According to HSE06, Ga vacancy near the pseudomorphic Al0.5Ga0.5N/GaN(0001) interface (1.0 Å into Al0.5Ga0.5N from interface 2, the N-polarity (000-1) surface of GaN adjoining Al0.5Ga0.5N, 4 N first neighbours) (remark: one site in one model; this method missed its lab check) has a vertical trap level above EV of GaN, charge state -1 → -2 of 2.32 eV, an E_relax after vertical transition (-1 → -2) of 0.60 eV, a vertical trap level above EV of GaN, charge state -2 → -1 of 1.20 eV, an E_relax after vertical transition (-2 → -1) of 0.52 eV and a ΔQ between the relaxed geometries of charge states -1 and -2 of 1.6 amu^½ Å.
At the HSE06 level, vacant N site near the boundary between Al2SiO5 and GaN(0001) (4.1 Å deep in GaN from interface 1, the Ga-polar (0001) face of GaN in contact with Al2SiO5, 4-fold Ga coordinated) (remark: one site in one model; this method missed its lab check) shows a vertical trap level above EV of GaN, charge state +1 → 0 of 3.63 eV, an E_relax after vertical transition (+1 → 0) of 0.68 eV, a vertical trap level above EV of GaN, charge state 0 → +1 of 2.14 eV, an E_relax after vertical transition (0 → +1) of 0.81 eV and a ΔQ between the relaxed geometries of charge states +1 and 0 of 3.4 amu^½ Å.
According to HSE06, V_Al near the Al0.25Ga0.75N/GaN(0001) interface, with the Al0.25Ga0.75N pseudomorphic (3.5 Å into Al0.25Ga0.75N from interface 2, the N-polarity (000-1) surface of GaN adjoining Al0.25Ga0.75N, 4 N first neighbours) (remark: one site in one model; a metastable level; the defect moves or rebonds away from this site; a broken-symmetry spin state; this method missed its lab check; includes rebonding) has a vertical trap level above EV of GaN, charge state +2 → +1 of 1.97 eV, an E_relax after vertical transition (+2 → +1) of 1.01 eV and a ΔQ between the relaxed geometries of charge states +2 and +1 of 12.0 amu^½ Å.
At the HSE06 level, a Ga vacancy near the HfO2/GaN(0001) interface (6.1 Å into the GaN from interface 1 (Ga-face (0001) GaN against HfO2), site bonded to 4 N) (remark: one site in one model; a metastable level; a broken-symmetry spin state; this method missed its lab check) shows a vertical trap level above EV of GaN, charge state +1 → 0 of 1.14 eV, an E_relax after vertical transition (+1 → 0) of 0.42 eV, a vertical trap level above EV of GaN, charge state 0 → +1 of 0.15 eV, an E_relax after vertical transition (0 → +1) of 0.57 eV and a ΔQ between the relaxed geometries of charge states +1 and 0 of 2.1 amu^½ Å.